Simulation summary

At the DD-PBE0 level, SrCaTe2 (space group R-3m) shows a calculated bandgap of 2.5 eV.

At the rev-vdW-DF2 level, In4GaP5 (space group I-4) shows a calculated bandgap of 0.5 eV. Experimentally, Ga0.2In0.8P (alloy, F-43m) has a band gap of 1.54 eV (single crystal, 300 K, direct, absorption).